Simulation summary

r²SCAN+U and HSE06 gives ZrV2O6 (Cm) a highest polar LO phonon frequency of 929 cm^-1.
r²SCAN+U predicts that ScFeBa<sub>2</sub>O<sub>6</sub> (Fm-3m) has a Ba RMS displacement per axis at 298 K of 0.067 Å, a Fe RMS displacement per axis at 298 K of 0.052 Å, a Sc RMS displacement per axis at 298 K of 0.066 Å and an O RMS displacement per axis at 298 K of 0.077 Å.
HSE06 gives IrGaSrO<sub>5</sub> (C2/c) an electronic contribution to the dielectric constant of 6.55, an optical index n of 2.56, a Δn of 0.854, a reflectance R (hν < E<sub>g</sub>) of 0.192 and an α<sub>e</sub> of 16.1 Å³ per formula unit.
r²SCAN + spin-orbit coupling predicts that electrons in HgAsP (R3m) (remark: The undoped crystal's own electrons and holes change the coefficient by 10 μV/K or more up to 10¹⁸ per cm³ at 600 K and up to 10¹⁹ at 900 K, and the second set's often at heavier doping and lower temperature too. Those values hang on the gap, and on giving electrons and holes the same relaxation time. r2SCAN usually makes a gap too narrow. HSE06 gives these bands a gap of 0.70 eV) has a maximum S²σ/τ at 300 K of 20 ×10¹⁰ W/(m K² s), a maximum S²σ/τ at 600 K of 64 ×10¹⁰ W/(m K² s) and a maximum S²σ/τ at 900 K of 110 ×10¹⁰ W/(m K² s).
r²SCAN+rVV10 gives GaSiS3 (P-31m) (remark: without LO-TO splitting) a highest phonon wavenumber at q = 0 (without LO–TO splitting) of 591 cm^-1.
HSE06 + spin-orbit coupling gives electrons in ordered Ba<sub>0.75</sub>Sr<sub>0.25</sub>MgF<sub>4</sub> (Cm) a S (900 K, doping 1e+18 cm⁻³) of -557 μV K⁻¹, a S (900 K, doping 1e+19 cm⁻³) of -360 μV K⁻¹ and a S (900 K, doping 1e+20 cm⁻³) of -175 μV K⁻¹.
r2SCAN predicts that Ru<sub>2</sub>Er<sub>2</sub>O<sub>7</sub> (Fd-3m) (600 K) has a lattice thermal conductivity κ<sub>L</sub> of 2.2 W/(m·K), a lattice thermal conductivity without isotope scattering of 2.2 W/(m·K), a lattice thermal conductivity κ<sub>L</sub> for 100 nm grains of 1.8 W/(m·K), a lattice thermal diffusivity of 0.67 mm²/s, an isochoric volumetric heat capacity of 3.31 MJ/(m³ K) and a heat-capacity-weighted phonon–phonon linewidth in per cent of frequency of 6.7.
r2SCAN gives Ag2TeF6 (P42/mnm) (remark: has imaginary modes; without LO-TO splitting) a highest phonon wavenumber at q = 0 (without LO–TO splitting) of 492 cm^-1.
r2SCAN gives Ba3NpF10 (Cmcm) a net spin moment of 0.21 μB per atom.
r2SCAN gives Ga<sub>2</sub>Ni<sub>3</sub>Y (P6/mmm) a ρ(300 K) of 22.0 μΩ·cm.
r2SCAN predicts that paraelectric RbH<sub>2</sub>PO<sub>4</sub> (I-42d) (remark: has imaginary modes; without LO-TO splitting) has a highest phonon wavenumber at q = 0 (without LO–TO splitting) of 1370 cm^-1.
r2SCAN predicts that VInMg<sub>2</sub>N<sub>4</sub> (Pmn2<sub>1</sub>) (remark: signs depend on the cell's orientation) has a piezoelectric modulus d<sub>15</sub> of 3.1 pC/N, a piezoelectric modulus d<sub>24</sub> of 4.9 pC/N, a piezoelectric modulus d<sub>31</sub> of 4.5 pC/N, a piezoelectric modulus d<sub>32</sub> of 3.3 pC/N and a piezoelectric modulus d<sub>33</sub> of -8.8 pC/N.